We ran r²SCAN on S on O's site next to Ta on Hf's site in monoclinic HfO2 in P21/c (in its lowest form at each charge) (remark: not checked against measurements) and found that its relaxation volume in charge state +1 with the Fermi level at the valence band maximum is -0.1 Å^3, its Ω_rel for q = +1 with EF at the conduction-band minimum is 0.8 Å^3, its sensitivity of the defect formation energy to biaxial tensile strain in the (001) plane, charge state +1, electron chemical potential at the VBM is -193 meV/% and its ∂E_form/∂ε for [100] uniaxial loading with free lateral relaxation, tensile strain positive, charge +1, Fermi energy at the VBM is 41 meV/%.